Computed values

crystal	symmetry	case	theory	V/N [A^3/atom]
ordered GaAs0.5Sb0.5	Pmc21	+2% strain applied along the [100] axis	SevenNet-0+D3(BJ) (machine-learned potential)	26